Calculated properties

Formula & System & Theory & Remark & Quadrupole coupling C_Q of ¹⁷O [MHz] & Field-gradient asymmetry η \\
\hline
underdense amorphous InGaZnO4 of density 5.24 g/cm³ & O atom (bonded to 1 In, 1 Ga and 1 Zn; 2.59 Å from the defect) at interstitial H (charge -1; as H on metal; nearest metals In at 1.9 Å, In at 2.1 Å, Ga at 3.1 Å, Ga at 3.1 Å and Zn at 3.4 Å) & r²SCAN & such values missed their lab check; a learned potential made the glass; usually not the lowest form at this charge & 5.30 & 0.25 \\